First-principles data

| Crystal | System | Theory | Remark | Mean magnitude of the ²H quadrupolar coupling constant C_Q over 32 sites [MHz] | Magnitude of the ²H NQCC C_Q, lowest of 32 sites [MHz] | max. absolute ²H QCC (C_Q, 32 sites) [MHz] | SD (1σ) of abs(C_Q) for ²H over 32 sites [MHz] | Size of the quadrupole coupling C_Q of ²H, mean over the 5 sites where its O is bonded to 2 In [MHz] | Mean magnitude of the ²H quadrupolar coupling constant C_Q over the 9 sites whose O is bonded to 2 In and 1 Ga [MHz] |
|---|---|---|---|---|---|---|---|---|---|
| amorphous indium-gallium oxide (1:1 In:Ga) | hydroxyl's H at interstitial H (charge +1) | HSE06 on r2SCAN geometries | such values missed their lab check, which had only other elements; a learned potential made the glass; some sites include a lasting rearrangement of the glass | 0.223 | 0.053 | 0.299 | 0.058 | 0.253 | 0.210 |